Computed values

HfZrSe6 (hafnium zirconium selenide) (No. 2) / rev-vdW-DF2 (remark: doubtful: it includes the strain energy of another functional's geometry) / mixing enthalpy with respect to P21/m HfSe3 and P21/m ZrSe3: -0.090 meV/atom